First-principles data

When a shorted capacitor of polar (Pca21) Hf0.5Zr0.5O2 (001) between Mo(110) electrodes (8 cation planes thick, ordered alloy, bcc Mo strained to fit the film, abrupt single-domain model, polarization counted from cubic fluorite, with W in place of all the outermost cations and 1 O added for each outermost cation at its top interface, at the bottom electrode) is calculated with spin-polarized r2SCAN+rVV10 on geometries relaxed without spin (remark: the same calculation in r2SCAN+rVV10 missed its lab check; includes any change in the interface's bonding), the change in the electron barrier on polarization switching (pointing away from the electrode minus toward it) is 0.14 eV.